Hf solute at the Σ5(310)[001] STGB in fcc Cu, one solute atom per 0.81 nm² | GGA-PBEsol (remark: the same calculation in r2SCAN missed its lab check) | segregation energy from a substitutional site in bulk Cu (negative if bound) (most stable site) -1.52 eV